First-principles data

Within ωB97M(2)//PBE0-D3(BJ), the gas-phase reaction Ga(iPr)3 + NH3 → Ga(iPr)2(NH2) + C3H8 (remark: not checked against measurements) is found to have a ΔH(298 K) of reaction of -77.2 kJ/mol.
Within r2SCAN-D4//ωB97X-D3(BJ), the gas-phase protolysis TiI4 + H2O2 → Ti(OOH)I3 + HI (remark: the same calculation in ωB97M-V missed its lab check on transition metals' reaction enthalpies) is found to have a molar reaction enthalpy ΔrH at T = 298 K of -26.0 kJ/mol.
Within ωB97M(2)//PBE0-D3(BJ), the gas-phase reaction AlCl2F → AlCl2 + F (remark: not checked against measurements) is found to have an enthalpy change for the reaction at 298 K of 634.7 kJ/mol.
Within ωB97M-V//PBE0-D3(BJ), the gas-phase reaction GaH2(NEt2) → GaH3 + EtN=CHMe (remark: not checked against measurements) is found to have a ΔH(298 K) of reaction of 120.6 kJ/mol, a free energy change ΔG for the reaction at 298 K, 1 bar of 73 kJ/mol, a free energy change ΔG for the reaction at 500 K, 1 bar of 39 kJ/mol and a free energy change ΔG for the reaction at 700 K, 1 bar of 6 kJ/mol.
Within ωB97M-V//PBE0-D3(BJ), the gas-phase reaction TiCpCl3 → TiCpCl2 + Cl (remark: not checked against measurements) is found to have an enthalpy change for the reaction at 298 K of 330.2 kJ/mol.
the gas-phase ligand-exchange reaction IrCl3 + Al(CH3)3 → Ir(CH3)Cl2 + Al(CH3)2Cl was studied in ωB97M-V//ωB97X-D3(BJ) (remark: not checked against measurements; strong spin-orbit coupling is left out), where its molar reaction enthalpy ΔrH at T = 298 K equals -167.6 kJ/mol, its reaction Gibbs free energy (T = 100 °C, p = 1 bar) equals -170.5 kJ/mol, its reaction Gibbs free energy (T = 200 °C, p = 1 bar) equals -171.6 kJ/mol, its reaction Gibbs free energy (T = 300 °C, p = 1 bar) equals -172.7 kJ/mol and its reaction Gibbs free energy (T = 400 °C, p = 1 bar) equals -173.9 kJ/mol.
the gas-phase protolysis MoO2Br2 + (CH3)3CNH2 → MoO2((CH3)3CNH)Br + HBr was studied in ωB97M-V//ωB97X-D3(BJ) (remark: this method missed its lab check on transition metals' reaction enthalpies), where its molar reaction enthalpy ΔrH at T = 298 K equals 16.7 kJ/mol, its reaction Gibbs free energy (T = 100 °C, p = 1 bar) equals 26.5 kJ/mol, its reaction Gibbs free energy (T = 200 °C, p = 1 bar) equals 29.5 kJ/mol, its reaction Gibbs free energy (T = 300 °C, p = 1 bar) equals 32.4 kJ/mol and its reaction Gibbs free energy (T = 400 °C, p = 1 bar) equals 35.3 kJ/mol.
the gas-phase reaction Mo(OEt)4 → MoH(OEt)3 + MeCHO was studied in ωB97M-V//PBE0-D3(BJ) (remark: not checked against measurements), where its ΔH(298 K) of reaction equals 117.7 kJ/mol, its free energy change ΔG for the reaction at 298 K, 1 bar equals 61 kJ/mol, its free energy change ΔG for the reaction at 500 K, 1 bar equals 20 kJ/mol and its free energy change ΔG for the reaction at 700 K, 1 bar equals -20 kJ/mol.
the gas-phase reaction NbO(NMe2)3 → Nb(O)H(NMe2)2 + MeN=CH2 was studied in ωB97M(2)//PBE0-D3(BJ) (remark: not checked against measurements), where its ΔH(298 K) of reaction equals 183.3 kJ/mol.